DFT results

Compound; Symmetry; Method; States at Fermi level with spin-orbit coupling [per eV per atom]
Y2RhPtGa4; Amm2, No. 38; DFT-r2SCAN; 0.50